Simulation summary

| Formula | Space group | System | Theory | Remark | Result |
|---|---|---|---|---|---|
| CoSi (cobalt monosilicide) | P213, cubic | self-supporting film (orientation (111), thickness 1.77 nm), Co-terminated upper face with the next Si layer 0.71 Å below the cut, dissimilar lower face, 28 atomic layers, I ∥ [1-21] at 300 K | RPBE on rescaled r2SCAN geometries | not checked against measurements; functionals differ widely on its moments | G_ball/W (ΔEF = -0.2 eV) 3.66 G₀/nm; G_ball/W (ΔEF = -0.1 eV) 2.61 G₀/nm; G_ball/W (ΔEF = +0.1 eV) 4.36 G₀/nm; G_ball/W (ΔEF = +0.2 eV) 3.41 G₀/nm |
| W | Im-3m | free-standing 1.12 nm thick (110) film, 5 atomic layers, with 7 O atoms/nm² adsorbed in an ordered layer on the top face, 300 K, current along [1-1-1] | PBEsol on rescaled r2SCAN geometries | not checked against measurements | width-normalised Sharvin conductance GSh/W 12.5 G₀/nm; ballistic conductance per unit cross-sectional area 0.868 ×10¹⁵ S/m²; Sharvin conductance per unit area relative to the bulk value 0.911; (σ/τ)/(σ/τ)_bulk at equal constant τ 0.602; ballistic conductance ratio G/G_clean (same crystallographic direction) 0.708 |
| Ni2Al3 | P-3m1, trigonal | self-supporting film (orientation (10-10), thickness 1.8 nm), 16 atomic planes, both outermost planes Al, [0001] transport at 300 K | r2SCAN | not checked against measurements | width-normalised Sharvin conductance GSh/W 7.81 G₀/nm; ballistic conductance per unit cross-sectional area 0.336 ×10¹⁵ S/m²; Sharvin conductance per unit area relative to the bulk value 0.786; (σ/τ)/(σ/τ)_bulk at equal constant τ 0.638 |
| Nb (niobium) | Im-3m, cubic | self-supporting film (orientation (110), thickness 0.7 nm), 3 atomic planes, ordered array of 6.4 F adatoms per nm² on the upper surface, at 300 K, current flow in the [1-1-1] direction | r2SCAN | not checked against measurements | width-normalised Sharvin conductance GSh/W 9.24 G₀/nm; ballistic conductance per unit cross-sectional area 1.02 ×10¹⁵ S/m²; Sharvin conductance per unit area relative to the bulk value 0.550; (σ/τ)/(σ/τ)_bulk at equal constant τ 0.410; ballistic conductance ratio G/G_clean (same crystallographic direction) 0.728 |
| Pt (platinum) | Fm-3m, cubic | self-supporting film (orientation (111), thickness 1.13 nm), 5 atomic planes, ordered array of 7.5 Cl adatoms per nm² on the upper surface, at 300 K, current flow in the [10-1] direction | RPBE on rescaled PBEsol geometries | not checked against measurements; the adsorbed atoms are so close that they probably repel and overlap | width-normalised Sharvin conductance GSh/W 20.4 G₀/nm; ballistic conductance per unit cross-sectional area 1.37 ×10¹⁵ S/m²; Sharvin conductance per unit area relative to the bulk value 0.682; (σ/τ)/(σ/τ)_bulk at equal constant τ 0.404; ballistic conductance ratio G/G_clean (same crystallographic direction) 0.748 |
| NbP (niobium phosphide) | I41md, tetragonal | self-supporting film (orientation (100), thickness 1.84 nm), conduction along [001] at 300 K, 11 atomic planes thick | PBEsol on rescaled r2SCAN geometries | not checked against measurements; functionals differ widely on its moments; very sensitive to the Fermi level | G_ball/W (ΔEF = -0.2 eV) 2.45 G₀/nm; G_ball/W (ΔEF = -0.1 eV) 2.46 G₀/nm; G_ball/W (ΔEF = +0.1 eV) 2.58 G₀/nm; G_ball/W (ΔEF = +0.2 eV) 3.78 G₀/nm |
| ScAl | Pm-3m, cubic | self-supporting film (orientation (110), thickness 0.95 nm), conduction along [1-10] at 300 K, 4 atomic planes thick | RPBE on rescaled r2SCAN geometries | not checked against measurements | G_ball/W (ΔEF = -0.2 eV) 3.93 G₀/nm; G_ball/W (ΔEF = -0.1 eV) 4.55 G₀/nm; G_ball/W (ΔEF = +0.1 eV) 5.38 G₀/nm; G_ball/W (ΔEF = +0.2 eV) 6.13 G₀/nm |
| IrSi | Pnma | free-standing 3.14 nm thick (001) film, 40 atomic layers, both faces Si-terminated and cut 0.89 Å above the next Ir layer, 300 K, current along [010] | PBEsol + non-self-consistent spin-orbit coupling on rescaled r2SCAN geometries | not checked against measurements | width-normalised Sharvin conductance GSh/W 26.2 G₀/nm; ballistic conductance per unit cross-sectional area 0.650 ×10¹⁵ S/m²; Sharvin conductance per unit area relative to the bulk value 0.956; (σ/τ)/(σ/τ)_bulk at equal constant τ 0.829 |